Calculated properties

r²SCAN+U gives Fe₃BaNaO₆(100) surface (Ia-3) a surface energy per unit area of 1.02 J/m^2. r2SCAN meta-GGA gives VThO₃N(010) surface (C2/m) a surface energy per unit area of 0.72 J/m^2.